Calculated properties

| Formula | Space group | Functional | Result |
|---|---|---|---|
| cubic Cl6NaRb2Y | Fm-3m, No. 225 | r2SCAN meta-GGA | net spin moment 0.00 μB/atom |
| monoclinic AgGaSeTe | Cc, No. 9 | r2SCAN meta-GGA | bulk modulus B_0 51 GPa |